Simulation summary

D03 Cu3Al by HSE06 → min. optical phonon freq. at Γ (imag. as negative) 153.8 1/cm
Sn3Ge2C (I-4m2) by PBEsol → min. optical phonon freq. at Γ (imag. as negative) 43.81 1/cm
Sn4Te5 (I4/m, No. 87) by PBEsol → min. optical phonon freq. at Γ (imag. as negative) -29.37 1/cm
Au2Pt (Immm, No. 71) by HSE06 → min. optical phonon freq. at Γ (imag. as negative) 82.29 1/cm
NbWSSe3 (P3m1, No. 156), (0001) in-plane biaxial strain of -0.8% by GFN1-xTB (tight binding) (remark: doubtful: it relaxed to a cell whose proportions differ from the given one's by over 8%) → min. optical phonon freq. at Γ (imag. as negative) 12.29 1/cm
HfCoP (P-6m2, No. 187) by PBEsol → min. optical phonon freq. at Γ (imag. as negative) 97.36 1/cm
ScInN2 (R-3m, No. 166) by PBEsol → min. optical phonon freq. at Γ (imag. as negative) 103.1 1/cm
Ba2Cu3AgO4 (C2/m), at 3 GPa by PBEsol → min. optical phonon freq. at Γ (imag. as negative) 19.50 1/cm
CdZnSeTe (P3m1), -4.5% biaxial strain in the (0001) plane, other dimensions held by PET-MAD-S 1.6 (machine-learned potential) → min. optical phonon freq. at Γ (imag. as negative) 16.16 1/cm
SrRhO6I (P312, No. 149) by PBEsol → min. optical phonon freq. at Γ (imag. as negative) 126.0 1/cm
CoNiGe4 (R-3m), at 7.5 GPa by MACE-MPA-0 (machine-learned potential) → min. optical phonon freq. at Γ (imag. as negative) 72.31 1/cm
Sc2C3N6 (C2/m) by PBEsol → min. optical phonon freq. at Γ (imag. as negative) 157.0 1/cm, mean high-frequency relative permittivity 5.875, mean phonon thermal conductivity κph at a temperature of 300 K 10.29 W m⁻¹ K⁻¹, average lattice thermal conductivity of the isotopically pure crystal at 300 K 10.29 W m⁻¹ K⁻¹, mean long-wavelength refractive index 2.424
Mo4ZrN4 (I4/m, No. 87) by PBEsol → min. optical phonon freq. at Γ (imag. as negative) -76.64 1/cm
niobium gallium carbide MAX phase, (0001) in-plane biaxial strain of -1.5% by MACE-MPA-0 (machine-learned potential) → min. optical phonon freq. at Γ (imag. as negative) 76.32 1/cm
Y2BiO2 (I4/mmm, No. 139), (100) in-plane biaxial strain of +1.2% by PBEsol → min. optical phonon freq. at Γ (imag. as negative) 57.96 1/cm
KCu2SbSe4 (I-42m) by HISS (remark: doubtful: it relaxed to a cell whose proportions differ from the given one's by over 8%) → min. optical phonon freq. at Γ (imag. as negative) 31.64 1/cm